DFT results

- a shorted capacitor of tetragonal (P4mm) PbTiO3 (001) on SrO-ended SrRuO3(001) and under Ag(001), 17 cation planes thick, ending in TiO2, cubic perovskite SrRuO3 and fcc Ag strained to fit the film, abrupt single-domain model, polarized away from the top interface, reached by spontaneous reversal from the opposite polarity: LDA on r2SCAN+rVV10 geometries (remark: the same calculation in HSE06 missed its lab check; the top electrode is strained by up to 5.0%; sensitive to the k-mesh; carriers spilled into the film in r2SCAN+rVV10, so barriers and fields reflect a pinned band edge, not the interface) conduction-band offset from the electrode Fermi level (P away from the interface) 0.71 eV, n-type Schottky barrier with polarisation pointing towards the interface -0.32 eV, Φ_p (P pointing away from the interface) 0.87 eV, hole barrier height for polarization directed toward the interface 1.89 eV
- one Ru adatom on the Pt(111) surface biaxially compressed by 3%: r2SCAN+rVV10 (remark: not checked against measurements) lowest hopping diffusion barrier 0.143 eV
- tungsten silicide (WSi2) in I4/mmm, No. 139, unsupported (110) film with a thickness of 1.14 nm, made, 5 atomic layers thick, top surface covered by an ordered fluorine overlayer at 5.6 atoms nm⁻², T = 300 K, current ∥ [1-10]: RPBE on rescaled r2SCAN geometries (remark: not checked against measurements; functionals differ widely on its moments) ballistic electrical conductance per unit transverse length 6.09 G₀/nm, ballistic conductance per unit cross-sectional area 0.412 ×10¹⁵ S/m², ballistic conductance per area normalized to the bulk value 3.10, electrical conductivity normalized to the bulk value for the same constant relaxation time 1.46, fraction of the adsorbate-free film's ballistic conductance along the same lattice direction 0.941
- non-crystalline In–Ga–Zn oxide with [In]:[Ga]:[Zn] = 2:1:3, Zn atom (bonded to 4 O; 3.78 Å from the defect) at an O vacancy holding one H (charge +1; as H on metal; the missing O was bonded to 1 In and 2 Zn; nearest metals Zn at 1.8 Å, In at 2.0 Å, Zn at 2.6 Å, Zn at 3.4 Å and Zn at 3.4 Å): HSE06 on r2SCAN geometries (remark: such values missed their lab check; a learned potential made the glass) QCC C_Q for Zn-67 26.2 MHz
- vitreous LaAlO3, one Kr atom, static geometry at the minimum-energy site of one simulation cell, centre 2.18 Å from the closest atom of the guest-free glass, closest contact Kr···O = 2.83 Å: r2SCAN+rVV10 (remark: a learned potential made the glass; bonds of the glass change; the energy may include a settling of the glass) q_Bader(Kr) -0.01 e, largest shift in position of a host atom 1.25 Å, glass-network distortion energy ΔE_dist 1.01 eV
- CF2C(O)CHC(CF3)O* → CF3C(O)CHC(CF)O* + F* on Al/Cu-terminated η2-CuAl(001) (axes b < c < a): r2SCAN+rVV10//rev-vdW-DF2 (remark: the same calculation in rev-vdW-DF2 missed its lab check; no saddle, as the path falls straight to the products) maximum energy along the proposed reaction path, relative to the adsorbed reactant 0.10 eV
- hydrogenated amorphous silicon carbide (SiC:H) with 42% H (modelled as Si40C44H60), reaction Si-H + HBr → Si-Br + H2 of one molecule with one Si-H bond, at one 1.49 Å bond picked for a low transition state, with the attacked Si bonded to 1 H and 3 C, and the leaving H to 1 Si, in the product: r2SCAN+rVV10 (remark: the glass is a bond-switching model) Bader atomic charge Q of the attacked silicon centre 2.72 e, Bader charge of the bromine from the molecule -0.71 e
- iridium(IV) oxide (IrO2) in P4_2/mnm, No. 136, Ge_Ir center: r2SCAN Ge Bader charge 2.52 e, μ(Ge) 0 μ_B, relaxation volume ΔV_rel -3.6 Å^3, shortest germanium-oxygen distance 1.91 Å
- gas-phase abstraction Cu(hfac)(vtms) + H → Cu(Si(CH2)(CH3)2(CHCH2))(hfac) + H2, hfac: hexafluoroacetylacetonate, vtms: vinyltrimethylsilane, SiC5H12: ωB97X-D3(BJ) C–H bond distance (reacting bond, first reactant) 1.10 Å, Mayer bond order (MBO) of the reactive C–H bond in the first reactant 0.92, Hirshfeld charge of Cu in the first reactant 0.46 e, Hirshfeld atomic charge of the carbon at the reaction centre in the first reactant -0.23 e
- interstitial H near SiO2 on polar Al0.25Ga0.75N faces, 2.4 Å into the amorphous SiO2 from interface 1, the metal face, (0001), of Al0.25Ga0.75N against SiO2, bonded to 1 O at charge +1, bonded to 1 Al + 1 Si at charge -1: HISS (remark: one site in one model; its depth differs with its charge; the same calculation in HSE06 missed its lab check) E(+1/-1) − E_V, with E_V of Al0.25Ga0.75N 3.28 eV
- WSe2 (2H polytype, P63/mmc) containing 3.2×10²⁰ Br atoms per cm³ on 1% of its Se lattice sites, layered bulk crystal, periodic neutral dopants, pristine r2SCAN+rVV10 cell, no SOC: r2SCAN on r2SCAN+rVV10 geometries (remark: not checked against measurements) VBM shift upon doping, with host-core alignment -0.014 eV, valence-band-edge spectral weight after doping 99 %, fraction of the valence band edge state on bromine 0.1 %, dopant-induced CB edge shift (host-core reference) -0.050 eV, retained spectral weight at the conduction band minimum (CBM) 91 %, Br character of the CBM 1.8 %
- gas-phase protolysis Rh(acac)(cod) + CH3CH(CH3)OH → Rh(CH3CH(CH3)O)(cod) + Hacac, Hacac: acetylacetone (enol), acac: acetylacetonate, cod: 1,5-cyclooctadiene: PW6B95-D3(BJ)//ωB97X-D3(BJ) (remark: the same calculation in ωB97M-V missed its lab check on transition metals' reaction enthalpies) ΔH of reaction at 298 K 123.2 kJ/mol
- C-type scandium sesquioxide, Va_Sc center, Sc site surrounded by 6 O atoms averaging 2.12 Å away, m_tot(q = 0) = 1 μB, m_tot(q = -1) = 0 μB: DD-r2SCAN + one-dimensional multiphonon theory with HSE06 coupling (remark: one charge is never the lowest (negative U); from an extrapolated curve; such values missed their lab check badly, and real capture can be far faster) direct non-radiative multiphonon capture cross-section for holes at room temperature, defect initially in charge state -1 1.9e-15 cm²
- elemental rhodium (Rh) in Fm-3m, No. 225, pair of N atoms occupying interstitial sites, 108 atoms in the defect-free supercell: PBEsol on rescaled r2SCAN geometries (remark: not checked against measurements) binding energy of the lowest-energy configuration found (positive = attractive) -0.021 eV
- substitutional Sb on the Zr site in amorphous Zr41Si11N48, averaged over sites: PBEsol on r2SCAN geometries (remark: not checked against measurements; a learned potential made the glass; some hops don't start from their lowest state; other atoms move most in some hops; sites were chosen for an easy hop of the host's atom) vacancy exchange barrier with a neighboring Zr vacancy 0.73 eV
- a free-standing (010) film of 6 cation layers cut from polar orthorhombic (Pca21) ZrO2, polar axis c, at +1.5% biaxial strain, bare: r2SCAN+rVV10 (remark: not checked against measurements; it may have no barrier to the lower form; only metastable) energy relative to the most stable structure found for this film 41 meV per cation